Calculated properties

r²SCAN+rVV10 predicts that initially unpassivated ZrN(100) with hydrogen adsorbed to an areal density of 1.2 atoms/nm² (surface unit cell of 0.84 nm²) (remark: from a provisional projection) has a mean ICOHP for H-Zr pairs where the added H binds to 1 Zr of -3.58 eV and an ICOBI_avg (H–Zr) for added H with 1 H–Zr bonds of 0.69.